DFT results

Q: What does DFT (PBEsol) give for monoclinic Zn2VSe2S2 (C2) ((1,1) superlattice)?
A: The calculated energy band gap is 0.0 eV.

Q: What does r2SCAN meta-GGA give for monoclinic ordered Na2Si0.5Ge0.5O3 (Cm) ((1,1) superlattice)?
A: The calculated energy band gap is 4.1 eV.

Task: estimate the HSE06 hybrid DFT result for TiWCoAg (Pm).
Answer: calculated energy band gap 0.0 eV

Q: What does LAK give for NbMoAs2 (Imm2) (1 + 1 superlattice)?
A: The calculated energy band gap is 0.0 eV.